| Crystal | Space group | System | Method | Lowest optical phonon at the zone centre (negative if imaginary) [cm⁻¹] |
|---|---|---|---|---|
| gamma′-trinickel aluminide | No. 221 | uniaxial [001] strain of +2% | PET-OMat-S (machine-learned potential) | 201.1 |
| bismuthinite (bismuth sulphide) | - | uniaxial [001] strain of -0.8% | r²SCAN+D3(BJ) | 18.50 |